First-principles data

formula & space group & case & functional & mean linear thermal expansion coefficient from 300 to 800 K by molecular dynamics with a universal interatomic potential [×10⁻⁶ K⁻¹] \\
\hline
Cu15Te8 & P3m1 & temperature: 800 & PET-MAD, by classical dynamics & 43.9 \\